Compound & Space group & Functional & Result \\
\hline
BaPdSb & P-6m2 & r²SCAN+rVV10 & interband ε2 (0.5 eV) 2.1; interband ε2 (0.75 eV) 7.8; interband ε2 (1 eV) 26; interband ε2 (1.25 eV) 4.0; interband ε2 (1.5 eV) 1.8; interband ε2 (2 eV) 11 \\
Mg3MnO4 & Cmmm & r²SCAN+U & electrons per atom (filled shells, Mn 3d) 5.2; band centre from the valence band top (filled shells, Mn 3d) -2.68 eV; electrons per atom (filled shells, O 2p) 5.5; band centre from the valence band top (filled shells, O 2p) -3.90 eV \\